| crystal | system | theory | remark | ²⁷Al Fermi contact coupling A_iso [MHz] | ²⁷Al anisotropic hyperfine constant b (A∥ = a + 2b) [MHz] |
|---|---|---|---|---|---|
| w-aluminum nitride | V_Al-Ga_Al complex, charge 0, spin 3/2, about Cs symmetry, nucleus: Al with 4 N at 1.86 to 1.89 Å, 1.86 Å from the atom with the most spin, mean of 2 alike, the lower in isotropic coupling's size of 2 such | HSE | the isotropic part lacks core polarization | -8.01 | 0.39 |
| sapphire (aluminum oxide) | Y_Al-Y_Al complex, charge +1, spin 1/2, about C1 symmetry, nucleus: Al with 6 O at 1.82 to 2.01 Å, 2.01 Å from the atom with the most spin | HSE | the isotropic part lacks core polarization | -12.7 | 2.01 |